Compound; Space group; System; Functional; Remark; Result
Mo(110) (clean surface); -; "reaction MoO2Cl2 → MoO2Cl* + Cl* at a full inhibitor layer of HCOOH (bound by HCOOH → CHO2* + ½ H2; 7.2 per nm²), less one molecule per cell,, 1.54 nm² periodic slab, gas held at 10 Pa"; transition-state theory on r2SCAN+rVV10; "not checked against measurements; the product can fall back, so it assumes a further step that takes 1 s; with estimated vibrations"; "log10 of the net rate per site in s⁻¹, ignoring competing reactions (250 °C) -8.0; log10 of the net rate per site in s⁻¹, ignoring competing reactions (400 °C) -6.2; log10 of the net rate per site in s⁻¹, ignoring competing reactions (550 °C) -6.2"
bare ruthenium (0001) substrate; -; "band of the twist of CH2 bonded to C and S (mixed with the rock of CH3 bonded to C; one mode per cell) at the reacting site after the step EtSH → SEt* + H* (EtSH dissociates at a bond to H), simulation cell of 1.0 nm²"; r2SCAN+rVV10; "such values missed their lab check in r2SCAN+rVV10; the product may have lower forms"; "harmonic wavenumber 1003 cm-1; harmonic wavenumber with D in place of H 746 cm-1"
aqueous cleavage of the Si-Si bond of SiH3-SiH3 (a cluster model of silicon) by water (helped by H3PO4); -; 3 extra explicit H2O, [etchant] = 1 M, direct route, no adduct; LC-ωPBE-D3(BJ)/SMD//B3LYP-D4; this method missed its lab check; "Gibbs energy barrier at 25 °C (largest rise from the reactants or any minimum reached first) 153.6 kJ/mol; log10 of the Eyring rate per bond in s⁻¹ (25 °C, 1 mol/L of etchant) -14.1"
(01-12) surface of InF3; -; ligand transfer F* + Hacac → acac* + HF, which hands acac to a top In atom (originally bonded to 6 F), cell area 1.17 nm²; ωB97M-V//r2SCAN+rVV10; "r2SCAN+rVV10 missed its lab check on barriers; the barrier may be largely the molecule's release from another site"; "activation barrier (from the adsorbed state) 0.62 eV; transition-state energy (relative to the separated reactants) -0.57 eV; reverse barrier (from the adsorbed products) 0.19 eV"
the gas-phase dissociative electron attachment e⁻ + Ru(CO)4(PH3) → Ru(CO)3(PH3)⁻ + CO; -; -; PBE0-D3(BJ)//ωB97X-D3(BJ); not checked against measurements; thermochemical threshold energy at 0 K 0.02 eV
(771)/(113)[1-10] asymmetric tilt CSL boundary (Σ = 3) in B1-phase MgO; -; -; r²SCAN; "from thin grains and few k-points, so it can be tenths of an eV off; the two grains' band edges are offset, which narrows the gap"; "highest occupied level relative to the bulk valence band maximum 0.69 eV; lowest empty level relative to the bulk conduction band minimum -1.27 eV"
gadolinium-doped wurtzite AlN (4.17% of cation sites); -; stress-free, Al46Gd2N48 SQS supercell, one configuration; r²SCAN; the same calculation in r2SCAN+rVV10 missed its lab check; "optical permittivity perpendicular to c 4.35; optical permittivity along c 4.52"
isolated neutral Cl–Ir diatomic system; -; positive sign corresponds to δ+ on Ir, lowest electronic state obtained; scalar-relativistic r2SCAN; -; "dipole moment (1.3 Å apart) 0.76 D; dipole moment (1.4 Å apart) 0.72 D; dipole moment (1.5 Å apart) 0.65 D; dipole moment (1.6 Å apart) 0.63 D; dipole moment (1.8 Å apart) 0.90 D; dipole moment (2 Å apart) 1.96 D"
clean (100) surface of TiN; -; inhibitor layer of N,N-dimethylaniline (bound by PhNMe2 → C8H10N* + ½ H2), supercell area of 1.78 nm²; RPBE//r2SCAN+rVV10; "r2SCAN+rVV10 missed its lab check on layers' densities and losses; its electronic state is in doubt"; "reaction energy per added molecule (from 0 to 0.6 per nm²) 1.06 eV; reaction energy per added molecule (from 0.6 to 1.1 per nm²) 1.07 eV; reaction energy per added molecule (from 1.1 to 1.7 per nm²) 1.10 eV; reaction energy per added molecule (from 1.7 to 2.2 per nm²) 1.21 eV; reaction energy per added molecule (from 2.2 to 2.8 per nm²) 4.45 eV"
Ce:Hf0.5Zr0.5O2 in the non-polar Pbcn phase, 6.25% Ce on cation sites; -; coherent with the (001) plane of the polar phase at -1% biaxial strain, in its own most stable orientation, one SQS supercell (Hf15Zr15Ce2O64); r²SCAN; not checked against measurements; "shortest edge of the pseudocubic cell 5.028 Å; middle edge of the pseudocubic cell 5.233 Å; longest edge of the pseudocubic cell 5.695 Å"
gas-phase reaction SbH2(iBu) → SbH2 + iBu; -; -; r2SCAN-D4//PBE0-D3(BJ); -; bond dissociation enthalpy at 298 K 205.1 kJ/mol
4H-SiC; P63mc; Co on C's site, on the 2a site with 4 Si neighbours at a mean 1.89 Å; G0W0@r2SCAN + r2SCAN relaxation energies; "less sure for a partly filled d or f shell; a charge may not be stable; the host's gap may be too narrow; not converged with the cell's size; not checked against measurements"; "transition level above valence band (+1/0) 2.48 eV; transition level above valence band (0/-1) 2.65 eV"
initially clean Si(100)-p(2×2) with buckled dimers after adsorption of 10.2 H atoms per nm²; -; cell area 1.18 nm²; r2SCAN+rVV10; a rebuilt layer, which a real surface needn't reach; "mean Bader charge before the modification (surface Si bonded to 1 H of the added atoms) -0.01 e; mean Bader charge after the modification (surface Si bonded to 1 H of the added atoms) 0.69 e; mean length of the intact back bonds to Si before the modification (surface Si bonded to 1 H of the added atoms) 2.352 Å; mean length of the intact back bonds to Si after the modification (surface Si bonded to 1 H of the added atoms) 2.376 Å"
a-WO3 surface (4.1 OH nm⁻²) representing the native oxide of tungsten; -; "reaction BuSH → SBu* + H* (by S-H scission; BuSH = butanethiol), supercell area of 1.46 nm²"; r2SCAN+rVV10; "this method missed its lab check on barriers; one patch of a glass that a learned potential made"; "activation barrier (from the adsorbed state) 1.17 eV; transition-state energy (relative to the separated reactants) 0.28 eV"
Au2GaMg; P63/mmc, #194; single-crystalline, (11-20) top surface, in-plane current with I ⟂ [1-100], specularity parameter p = 0 at all surfaces; r2SCAN + a Boltzmann size-effect model; "not checked against measurements; its bulk resistivity comes from a calculation that missed its lab check"; "thin-film resistivity at 295 K (5 nm thick) 39.5 μΩ cm; thin-film resistivity at 295 K (10 nm thick) 31.0 μΩ cm; thin-film resistivity at 295 K (20 nm thick) 25.6 μΩ cm"
reaction [Ru(NH2OH)(H2O)5]³⁺ ⇌ [Ru(NH2OH)(OH)(H2O)4]²⁺ + H⁺ in aqueous solution; -; ligand, in any protonation state: hydroxylamine; PBE0-D3(BJ)/SMD//B3LYP-D4 with 12 explicit outer waters; "the same calculation in ωB97M-V/SMD missed its lab check; the method's mean absolute error on like measurements is 2.2 log units; a structure keeps a stray imaginary mode"; pKa at 25 °C -1.6
amorphous HfO2 with 6.7 OH per nm²; -; C atom (bonded to H and 2 C) of intact adsorbed acetylacetone (enol), coverage 0.84 per nm²; PBEsol ΔSCF on r2SCAN+rVV10 geometries; "not checked against measurements; one small patch, and a learned potential made the glass"; core-level C 1s binding-energy shift (relative to C bonded to H and 2 C in gaseous Hacac) -0.58 eV
AlH2(CH3)* → AlH2* + CH3* on Al-terminated RuAl(100); -; -; rev-vdW-DF2; this method puts whole depositions too far uphill; reaction energy (each species adsorbed separately) 0.46 eV
bulk SnO2 (P42/mnm) in which H substitutes for 2.08 mol% of the O (dopant density 1.1×10²¹ cm⁻³); -; regularly spaced neutral dopants, constrained to the pristine r2SCAN cell, no SO coupling; TASK on r2SCAN geometries; not checked against measurements; "spectral weight kept by the unfolded band (at the Fermi surface) 69 %; share of the band on H (at the Fermi surface) 0.7 %; share of the band on the replaced atom before doping (at the Fermi surface) 0.9 %"
the gas-phase reaction WOI4 → WI4 + O; -; -; r2SCAN-D4//PBE0-D3(BJ); not checked against measurements; reaction enthalpy at 298 K 562.0 kJ/mol
B-decorated Σ5 (310)[001] symmetric tilt GB in face-centred cubic Cu; -; interstitial impurity, 2.47 impurity atoms per nm²; PBEsol + Landauer transport; "the same calculation in r2SCAN missed its lab check on pure metals' clean boundaries; may not be converged"; "specific resistance added to the clean boundary's 0.073 fΩ m²; specific resistance 0.224 fΩ m²; mean electron reflection probability 20.4 %; Landauer conductance per area 0.9126 ×10¹⁵ S/m²"
amorphous In-Ga-Zn oxide (In:Ga:Zn = 1:1:2); -; "O atom (bonded to 1 Ga and 2 Zn; 2.86 Å from the defect) at an O vacancy holding two H (charge 0; as two H on metals; the missing O was bonded to 2 In and 2 Zn; nearest metals Zn at 1.8 Å, In at 2.2 Å, In at 2.4 Å, Zn at 3.0 Å and Ga at 3.4 Å)"; r²SCAN; "not checked against measurements; a learned potential made the glass; with the core hole its sign may differ"; "initial-state O 1s binding-energy shift (relative to its element's mean in the defect-free film) -0.65 eV; initial-state O 1s binding-energy shift (relative to the same atom without the defect) 0.01 eV"
an adatom of Cu on free-standing monolayer phosphorene; -; -; dielectric-dependent range-separated hybrid r2SCAN; -; "highest stable charge 1 e; lowest stable charge -1 e"
Ruddlesden-Popper Sr5Ti4O13; -; (001) film at +2% biaxial strain, space group Cmc21, the ideal Ruddlesden-Popper cell's axes a ≤ b; PBEsol; not checked against measurements; "mean polar displacement of Ti along a 0.100 Å; mean polar displacement of Ti along b 0.100 Å; mean polar displacement of Ti along c 0.000 Å"